First-principles data

cubic TiAg3KSe4 (P-43m) | DFT-PBEsol | formation energy per atom: -0.65 eV/atom
Zn2CdHgS3Se (Pm) | MACE-MPA-0 (machine-learned potential) | formation energy per atom: -0.58 eV/atom